formula & system & theory & remark & standard Gibbs energy change at 25 °C [kJ/mol] \\
\hline
aqueous conversion of [Ga(NO3)3(H2O)3] (octahedral, singlet, ligand bound by 3 O) to [Ga(NO3)3(H2O)2] (octahedral, singlet, ligand bound by 4 O) & balanced by liquid water; ligand, in any protonation state: nitrate & PBE0-D3(BJ)/SMD//B3LYP-D4 with no outer waters & not checked against measurements & 7.9 \\
aqueous conversion of [Ru(C10H13N2O8)(H2O)] (octahedral, doublet, ligand bound by 2 amine N and 3 carboxyl O, protonated at carboxyl O) to [Ru(C10H13N2O8)] (octahedral, doublet, ligand bound by 2 amine N and 4 carboxyl O, protonated at carboxyl O) & balanced by liquid water; ligand, in any protonation state: ethylenediaminetetraacetate & r2SCAN-D4/SMD//B3LYP-D4 with no outer waters & not checked against measurements & 10.4 \\
aqueous conversion of [In(CH2N5)2(OH)(H2O)3] (distorted octahedral, singlet, ligand bound by 2 ring N) to [In(CH2N5)(CH3N5)(OH)2(H2O)] (trigonal bipyramidal, singlet, ligand bound by 2 ring N, protonated at ring N) & balanced by liquid water; ligand, in any protonation state: 5-aminotetrazolate & ωB97M-V/SMD//B3LYP-D4 with no outer waters & not checked against measurements & 4.1 \\
the aqueous conversion of [Y(C2O4)(OH)(H2O)5] (dodecahedral, singlet, ligand bound by 2 carboxyl O) to [Y(C2O4)(OH)(H2O)4] (pentagonal bipyramidal, singlet, ligand bound by 2 carboxyl O) & balanced by liquid water; ligand, in any protonation state: oxalate & LC-ωPBE-D3(BJ)/SMD//B3LYP-D4 with no outer waters & not checked against measurements & -13.9 \\